Calculated properties

PtTeS/PtTe2 vdW heterojunction / r²SCAN+rVV10 with HSE06 band edges (remark: unreliable, as it has next to no gap; this method failed a lab check: barrier for holes) / barrier height for holes going from the bottom layer to the top layer 1.32 eV
MoS2/HfSe2 vdW heterojunction / r²SCAN+rVV10 with HSE06 band edges (remark: this method failed a lab check: barrier for holes) / barrier height for holes going from the bottom layer to the top layer 0.364 eV
phosphorene/In2Se3-tet vdW heterojunction / r²SCAN+rVV10 with HSE06 band edges (remark: this method failed a lab check: barrier for holes) / barrier height for holes going from the bottom layer to the top layer -0.114 eV
MoS2/WSSe vdW heterojunction / r²SCAN+rVV10 with HSE06 band edges (remark: this method failed a lab check: barrier for holes) / barrier height for holes going from the bottom layer to the top layer 0.979 eV
ZrSe2/Mo0.25W0.75Te2 vdW heterojunction / r²SCAN+rVV10 with HSE06 band edges (remark: unreliable, as it has next to no gap; this method failed a lab check: barrier for holes) / barrier height for holes going from the bottom layer to the top layer 1.01 eV